{"compound": "Na3Ac3Se2S4", "space_group": "#164", "method": "r²SCAN", "formation energy [eV/atom]": -2.07}
{"compound": "Tl3(HSeO3)(SeO4)·2H2O", "space_group": "#1", "method": "r²SCAN+rVV10", "formation energy [eV/atom]": -0.95}
{"compound": "Lu2ZrF10", "space_group": "C2/m", "method": "r²SCAN", "formation energy [eV/atom]": -4.16}
{"compound": "CuGaGe2P4", "space_group": "I-42m", "method": "r²SCAN", "formation energy [eV/atom]": -0.23}
{"compound": "ZnFe6O7", "space_group": "#174", "method": "r²SCAN+U", "formation energy [eV/atom]": -1.43}
{"compound": "orthorhombic perovskite MgGeO3", "measured": "MgGeO3 (phase not stated): formation enthalpy = -1208.3 kJ/mol (298 K)", "method": "r²SCAN", "formation energy [eV/atom]": -2.25}
{"compound": "Cu3Sb", "space_group": "#63", "measured": "Cu3Sb (phase not stated): formation enthalpy = -0.0271 eV/atom (298 K)", "method": "GGA-PBEsol", "formation energy [eV/atom]": 0.01}
{"compound": "CsZnF3", "space_group": "#194", "method": "r²SCAN", "formation energy [eV/atom]": -2.77}
{"compound": "CaPtP", "space_group": "#187", "method": "GGA-PBEsol", "formation energy [eV/atom]": -1.15}
{"compound": "LaOsC", "space_group": "#123", "system": "non-spin-polarized", "method": "r²SCAN+rVV10", "formation energy [eV/atom]": -0.07}
{"compound": "CaMg2Pt", "space_group": "#63", "method": "r²SCAN", "formation energy [eV/atom]": -0.68}
{"compound": "Ba3PI3", "space_group": "Pm-3m", "method": "r²SCAN+rVV10", "formation energy [eV/atom]": -1.77}
{"compound": "La5ThIn2", "space_group": "#123", "method": "r²SCAN", "formation energy [eV/atom]": -0.35}
{"compound": "LiIn2SbSe2", "space_group": "I-4m2", "method": "r²SCAN+rVV10", "formation energy [eV/atom]": -0.71}
{"compound": "Ta2MoRe", "space_group": "#225", "method": "GGA-PBEsol", "formation energy [eV/atom]": -0.33}
{"compound": "Pb2(CN2)S", "space_group": "#12", "method": "r²SCAN+rVV10", "formation energy [eV/atom]": -0.17}
{"compound": "PdPb2", "space_group": "#225", "method": "r²SCAN", "formation energy [eV/atom]": -0.20}
{"compound": "Sr2PtH4", "space_group": "I4/mmm", "method": "GGA-PBEsol", "formation energy [eV/atom]": -0.59}
{"compound": "PaSc2Zr4Ir3", "space_group": "#127", "method": "r²SCAN", "formation energy [eV/atom]": -0.64}
{"compound": "Pb6O(BO3)3F", "space_group": "#57", "method": "r²SCAN", "formation energy [eV/atom]": -1.89}
{"compound": "Mg5TaO3N3", "space_group": "#8", "method": "r²SCAN+rVV10", "formation energy [eV/atom]": -2.16}
{"compound": "Cs2Nb3TcO12", "space_group": "#160", "system": "non-spin-polarized", "method": "r²SCAN", "formation energy [eV/atom]": -2.48}
{"compound": "SrMgPt", "space_group": "#62", "method": "r²SCAN", "formation energy [eV/atom]": -0.79}
{"compound": "Y2MgHfSb2", "space_group": "#115", "method": "r²SCAN", "formation energy [eV/atom]": -0.78}
{"compound": "Cd2SiO4", "space_group": "Fddd", "method": "HSE06", "formation energy [eV/atom]": -1.91}
{"compound": "CaZnF4", "space_group": "#15", "method": "r²SCAN+rVV10", "formation energy [eV/atom]": -3.44}
{"compound": "RhZn2", "space_group": "Cmcm", "method": "r²SCAN", "formation energy [eV/atom]": -0.43}
{"compound": "CsK2CoO4", "space_group": "I-42m", "method": "r²SCAN+U", "formation energy [eV/atom]": -1.31}
{"compound": "Y2POF", "space_group": "#164", "method": "r²SCAN+rVV10", "formation energy [eV/atom]": -3.17}
{"compound": "Cs3Sn2F7", "space_group": "#42", "method": "r²SCAN", "formation energy [eV/atom]": -2.70}
{"compound": "calcite (CaCO3)", "measured": "formation enthalpy = -1206.9 kJ/mol (limestone (calcite), 298.15 K)", "method": "r²SCAN", "formation energy [eV/atom]": -2.43}
{"compound": "Nb5B3C", "space_group": "Cmcm", "method": "r²SCAN", "formation energy [eV/atom]": -0.69}